First-principles data

Ti6Pt7Al16 (space group Fm-3m) by r2SCAN meta-GGA -> DOS near EF (about ±0.4 eV) 0.293 states/eV per atom
SrRh2Zn2 (space group I4/mmm), neutral vacancy on the rhodium sublattice (4-fold site), 30-atom cell, from the pure elements by PET-MAD-S 1.6 (machine-learned potential) -> E_f 0.54 eV
Sr3Sb2S4Te2 (space group R-3m) by rev-vdW-DF2 (remark: doubtful: it relaxed to a cell whose proportions differ from the given one's by over 8%) -> theoretical largest eigenvalue gap in the neighborhood of the Fermi level 0.765 eV, theoretical energy gap between occupied and unoccupied states 0.765 eV
TiNb2Ru6Al3 (space group Immm) by MACE-MPA-0 (machine-learned potential) -> incompressibility 254 GPa